- K$_2$Po (Fm$\bar{3}$m): PET-MAD-S 1.6 (machine-learned potential) (remark: without LO-TO splitting) highest Γ-point phonon frequency 104 cm^-1
- In$_3$Te (R$\bar{3}$m), (11$\bar{2}$0)-oriented surface, 8.2 Å slab: LDA vacuum work function 4.23 eV
- LaBiO$_3$ (R$\bar{3}$), neutral Vac$_\text{Bi}$, simulation box of 30 atoms: HSE12 (remark: doubtful) theoretical maximum gap around the Fermi energy 1.804 eV
- Sc2PTe2 (R-3m): r²SCAN-L density of electronic states g(E) within roughly 0.2 eV on either side of the Fermi level 0.496 states/eV per atom
- AuAg$_6$In$_2$ (C2/m), neutral Vac$_\text{In}$, vs. pure elements, 36 atoms/cell: GGA-PBEsol defect formation energy 1.34 eV
- Mg3AuN (Pm-3m), neutral point defect Au_Mg, 40 atoms per supercell, pure elements as reference: MS-B86bl (remark: doubtful: it includes the strain energy of another functional's geometry) defect formation energy 1.40 eV
- rutile RuO$_2$: vdW-DF2 density of electronic states g(E) within roughly 0.4 eV on either side of the Fermi level 0.675 states/eV per atom
- Mn4GaC2As (P-6m2), (11-20) surface, 7.3 Å film: GGA-PBEsol surface energy σ 2.03 J m⁻²
- WMo$_3$Se$_5$Te$_3$ (P1), I$_\text{Te}$ (next to 2 Mo and 1 W), 1/6 substitution: LDA (remark: doubtful: it includes the strain energy of another functional's geometry) substitution energy E$_{sub}$ 0.66 eV
- Ca3Ni8In (R3m): GGA-PBEsol density of electronic states g(E) within roughly 0.4 eV on either side of the Fermi level 0.874 states/eV per atom, Hill shear modulus 53.51 GPa, VRH Young's modulus 139.4 GPa, elastic stiffness c11 192.6 GPa, elastic stiffness c12 84.52 GPa, elastic stiffness c13 76.20 GPa
- Ta$_5$WAl$_2$C$_4$ (P$\bar{3}$m1), neutral B$_\text{i}$, simulation box of 48 atoms: r²SCAN density of electronic states g(E) within roughly 0.4 eV on either side of the Fermi level 0.311 states/eV per atom
- Y2CrMnO6 (P21/c), (010) surface, 8.5 Å film: HSEsol (remark: not the ground state) largest atomic spin magnetic moment 3.438 Bohr magnetons